CoYGe [P4/nmm], neutral germanium vacancy (VGe), cell size N_atoms = 24 | HSE06 | DOS within ~0.4 eV of EF: 0.391 states/eV per atom